{"compound": "wurtzite ZnO", "space_group": "P63mc", "system": "Mg on Zn's site", "method": "HSE06", "only thermodynamically stable charge state [e]": 0.00}
{"compound": "zinc-blende GeSi", "space_group": "F-43m", "system": "Sn on Si's site", "method": "r2SCAN with HSE06 band edges", "only thermodynamically stable charge state [e]": 0.00}
{"compound": "cubic ordered In0.75Al0.25As", "space_group": "P-43m, No. 215", "system": "Y_Al, ordered alloy", "method": "r2SCAN+rVV10 with HSE06 band edges", "only thermodynamically stable charge state [e]": 0.00}
{"compound": "beta-Si3N4", "system": "K_i", "method": "r2SCAN with HSE06 band edges", "remark": "the carriers may be the host's own; a lower state may be missing; a further charge may be stable", "only thermodynamically stable charge state [e]": 1}
{"compound": "2H-WSe2", "space_group": "P63/mmc", "system": "interstitial Pd", "method": "r2SCAN+rVV10 with HSE06 band edges", "remark": "a lower state may be missing; a further charge may be stable", "only thermodynamically stable charge state [e]": 0.00}
{"compound": "rhombohedral ZnInGaO4", "space_group": "R3m, No. 160", "system": "Gd_In", "method": "r2SCAN with HSE06 band edges", "remark": "a further charge may be stable", "only thermodynamically stable charge state [e]": 0.00}
{"compound": "AlAs", "system": "Er_Al", "method": "HSE06", "only thermodynamically stable charge state [e]": 0.00}
{"compound": "AlN", "system": "Sc_Al", "method": "HSE06", "only thermodynamically stable charge state [e]": 0.00}